Calculated properties

When the reaction Ru(tmm)(CO)3 → C7H5O3Ru* + H* (by C-H scission; Ru(tmm)(CO)3 = tricarbonyl(trimethylenemethane)ruthenium) at a full inhibitor layer of butanal (bound by butanal → C4H7O* + ½ H2; 3.8 per nm²), less one molecule per cell, on bare Ru(0001) (1.57 nm² cell) is calculated with rev-vdW-DF2//r2SCAN+rVV10 (remark: not checked against measurements; the inhibitors move aside, over an unknown barrier), the ΔE, separated reactants → adsorbed products is -0.67 eV. We ran rev-vdW-DF2 on the formation of one Al adatom and one surface-bound acac ligand from Al(acac) adsorbed on Mo(110) (acac: acetylacetonate) (remark: this method puts whole depositions too far uphill) and found that its reaction energy with each species adsorbed separately is 0.21 eV. We ran rev-vdW-DF2//r2SCAN+rVV10 on the etch step F2(g) → F (on a further Si) + F (on the site's own Si and its neighbour Si), with the surface's Si-Si parted (the first reaction of F2 near the Si-H end group's bond of (*Si)2(*SiH)SiH) on (2×1)-reconstructed Si(100) carrying one H on every dimer atom (cell area 1.18 nm²) (remark: not checked against measurements) and found that its reaction energy relative to the separated reactants is -5.72 eV. When the H-transfer step from adsorbed CHF3 to the Rh(111) surface, CHF3* → CF3* + H* is calculated with rev-vdW-DF2 (remark: not checked against measurements), the reaction energy with each species adsorbed separately is -0.27 eV. When the reaction C11H19O2* + H2O → Hthd + OH* at a full inhibitor layer of 2,2,6,6-tetramethyl-3,5-heptanedione (enol) (bound by Hthd → C11H19O2* + ½ H2; 1.3 per nm²) on bare W(110) (1.48 nm² cell) is calculated with r2SCAN+rVV10 (remark: this method missed its lab check on layers' densities and losses), the ΔE, separated reactants → adsorbed products is -0.15 eV, the energy of the separated products relative to the separated reactants is 2.76 eV, the reaction energy including product desorption, relative to the separated reactants, with the surface annealed is 2.34 eV and the ΔE_des (gaseous product) is 2.90 eV. We ran r2SCAN+rVV10 on the reaction O-H* + HfCl4 → O-HfCl3* + HCl at a full inhibitor layer of hexanethiol (bound by HexSH + OH* → C6H13S* + H2O; 4.2 per nm²), less one molecule per cell, on amorphous HfO2 with 6.7 OH per 100 Å² of surface (supercell area of 1.19 nm²) (remark: not checked against measurements; one patch of a glass that a learned potential made; the separated products may be too high) and found that its energy of the separated products relative to the separated reactants is -0.99 eV. When cyclo[C(CH2CH3)(O)CHCHCHCH]_ad + O_ad → cyclo[C(CH2CH3)(O)CHCCHCH]_ad + OH_ad on the (211) surface of Ir is calculated with optB88-vdW//rev-vdW-DF2 (remark: not checked against measurements), the reaction energy with each species adsorbed separately is 0.75 eV. We ran rev-vdW-DF2//r2SCAN+rVV10 on the reaction [C4H7O]* + Hf(NMe2)4 → NMe2* + [C4H7O]Hf(NMe2)3* (Hf(NMe2)4 = tetrakis(dimethylamido)hafnium) at a full inhibitor layer of butanal (bound by butanal → C4H7O* + ½ H2; 5.6 per nm²), less one molecule per cell, on bare TiN(100) slab (supercell area of 1.78 nm²) (remark: not checked against measurements) and found that its ΔE, separated reactants → adsorbed products is 1.04 eV. When the reaction Si-H + HF → Si-F + H2 of one molecule with one Si-H bond in amorphous SiC:H dielectric whose H atomic fraction is 42% (represented by Si40C44H60) (one representative 1.49 Å bond, attacked Si coordinated by 2 H and 2 C, leaving H by 1 Si) is calculated with r2SCAN+rVV10 (remark: this method missed its lab check on reaction energies; the glass is a bond-switching model), the ΔE_rxn (vs. free molecule + empty glass, by-product removed to the gas phase, negative = favourable) is -1.34 eV. We ran ωB97M-V//r2SCAN+rVV10 on the reaction O-H* + SiMe3Cl → O-SiMe3* + HCl (SiMe3Cl = chlorotrimethylsilane) on model SiOCH: methylated a-SiO2, 2.8 Si-CH3 nm⁻², 1.4 OH nm⁻² (supercell area of 1.45 nm²) (remark: not checked against measurements; one patch of a glass that a learned potential made; the slab may have a lower form) and found that its ΔE, separated reactants → adsorbed products is -0.68 eV, its energy of the separated products relative to the separated reactants is -0.34 eV and its ΔE_des (gaseous product) is 0.34 eV. When the H-transfer step from adsorbed CH2C(C)OH to the Cu(111) surface, CH2C(C)OH* → CHC(C)OH* + H* is calculated with rev-vdW-DF2 (remark: not checked against measurements), the reaction energy with each species adsorbed separately is 0.70 eV. When COOH* → CO* + OH* on Si-terminated NbSi2(10-12) is calculated with r2SCAN+rVV10//rev-vdW-DF2 (remark: not checked against measurements), the reaction energy with each species adsorbed separately is -1.17 eV.